First-principles data

formula & functional & remark & ΔrE for separately adsorbed species [eV] \\
\hline
the reaction Co(CH2CHCH2)(CO)3* → Co(CO)3* + CH2CHCH2* on Si-terminated CoSi2(111) & r²SCAN+rVV10//rev-vdW-DF2 & this method puts whole depositions too far uphill; an adsorbed state has a lower form, perhaps behind a barrier & -1.95 \\